{"compound": "vacancy-mediated diffusion of substitutional Zr paired with a vacancy on the Al sublattice along the Σ3 (111)[11̄0] symmetric tilt boundary of CsCl-type IrAl", "method": "r2SCAN", "remark": "not checked against measurements", "defect segregation energy with respect to bulk IrAl (negative = bound) [eV]": -0.61}
{"compound": "diffusion of the Al self-interstitial along the coincidence interface of IrAl(110) with O-terminated α-quartz SiO2(0001)", "system": "10:6 coincidence cell, rotation angle 0°, SiO₂ strained by 1.4% and -0.6%", "method": "r2SCAN", "remark": "this method missed its lab check; an idealized interface", "defect segregation energy with respect to bulk IrAl (negative = bound) [eV]": -10.54}